tetragonal silver zinc gallium selenide AgZn$_{2}$GaSe$_{4}$ in I$\bar{4}$2m, #121 by r²SCANh -> formation energy -0.74 eV atom⁻¹
tetragonal Cd$_{4}$OF$_{6}$ in P4$_{2}$/nmc, #137 by r²SCAN, harmonic -> r2SCAN wavenumber of the lowest Γ-point optical phonon (negative when imaginary) 77 cm^-1, r2SCAN maximum zone-center phonon frequency without the nonanalytic correction 490 cm^-1, softest cell-doubling zone-boundary phonon in r2SCAN (imaginary frequencies given as negative) 48 cm^-1, largest imaginary phonon frequency (r2SCAN, given as negative, 0 if none) 0 cm^-1, upper limit of the r2SCAN phonon spectrum 513 cm^-1, mean vibrational frequency from the r²SCAN functional 229 cm^-1
diamond cubic Si by a photodiode's simulation (drift-diffusion, with HSE06's gap and carriers and r²SCAN's spectrum) (remark: for evenly absorbed light, since the calculation absorbs none) -> photodetector bandwidth 98.73 GHz, saturation photocurrent density 36078.5 A/cm²
δ′-NbN in P63/mmc, (10-11) surface by r2SCAN meta-GGA -> work function 3.72 eV [experimental value: NbN (phase not stated): work function = 3.92 eV]
Na4Ni3Sb2O10 in C2/m by r²SCAN+U -> atomic volume 11.4 Å^3/atom
rock-salt InN in Fm$\bar{3}$m, #225 by r2SCAN meta-GGA -> ρ$_{calc}$ 8.48 g/cm3, formation energy ΔE$_{cp}$ relative to the most competing phases 169 meV per atom, cohesive energy E$_{c}$ 3.52 eV atom⁻¹ [experimental value: InN (P63mc): density = 6.81 g/cm³ (298 K), cohesive energy = 175.2 kcal/mol, or 3.799 eV per atom]
orthorhombic uranium molybdenum carbide UMoC$_{2}$ in Pnma, #62 by PBEsol, Reuss's bound at 300 K -> PBEsol Reuss bulk modulus K$_{R}$ at 300 K 261.0 GPa
(021)-oriented orthorhombic intermetallic Pt$_{7}$Cu$_{5}$ surface in Pmm2, #25 by r²SCAN+rVV10 -> surface formation energy 1.97 J/m2